Computed values

Within rev-vdW-DF2 with spin-orbit coupling, a stack of 6 WS2 monolayers in AbA BcB AbA CaC BcB CaC order (stacking notation starts at the bottom, capitals mark anions) (remark: not checked against measurements) is found to have a wavefunction weight on layer 5 from the bottom at the conduction band edge Ec of 44 % and a wavefunction weight on layer 6 from the bottom at the conduction band edge Ec of 14 %.